DFT results

r2SCAN meta-GGA gives GaAl7N8 (Cmmm) (remark: without LO-TO splitting) a highest zone-center phonon of 799 cm⁻¹.
PET-OMAD-S+D3(BJ) (machine-learned potential) gives SrCaBi4O8 (Cm) (+2.4% biaxial strain in the (100) plane) (remark: without LO-TO splitting) a highest zone-center phonon of 656 cm⁻¹.
PET-OMat-S (machine-learned potential) predicts that CsRb₃S₂ (P4̄m2) (remark: without LO-TO splitting) has a highest zone-center phonon of 168 cm⁻¹.
HSE06 hybrid DFT predicts that NbRu₂Ta₂W (Cmmm) (uniaxially strained by +3% along [001]) (remark: without LO-TO splitting) has a highest zone-center phonon of 240 cm⁻¹.
SevenNet-0 (machine-learned potential) predicts that GaZnZr (C2/m) (remark: without LO-TO splitting) has a highest zone-center phonon of 215 cm⁻¹.
MACE-MPA-0 (machine-learned potential) gives LiHfPtGa (F-43m) (remark: without LO-TO splitting) a highest zone-center phonon of 407 cm⁻¹.
r2SCAN meta-GGA gives FeHfIrZn (F4̄3m) (cell parameters taken from TiFeIrZn) (remark: doubtful: the run may have ended in a false, metastable or unconverged electronic or spin state; without LO-TO splitting) a highest zone-center phonon of 227 cm⁻¹.
PET-OMat-S (machine-learned potential) predicts that Au₂Ge₂Y (I4/mmm) (external pressure of 6 GPa) (remark: without LO-TO splitting) has a highest zone-center phonon of 305 cm⁻¹.